With PBEsol, we obtain for Fe2CoCu (No. 139) a density of 8.804 g/cm³, a mean distance to the nearest neighbour of 2.459 Å, a lattice constant a of 7.137 Å and a lattice constant c of 6.936 Å.
With GW (G0W0@PBEsol), we obtain for In2GaAlO6 (No. 146) ((0001) in-plane biaxial strain of +3%) a calculated band gap of 3.2 eV.
Calculations on Mg3GeZn2O6 (P3m1) (on the lattice of Mg3CdZn2O6) with HSE03 yield a calculated band gap of 1.5 eV.
With r2SCAN, we obtain for Sn2PbZrO6 (No. 225) a volume of 15 Å³ per atom.